[LDA] CuAgBr2Cl2 in C2, No. 5 (remark: not the ground state; doubtful): mixing energy relative to AgBrCl and CuBrCl in the P2/m structure = 1.468 meV/atom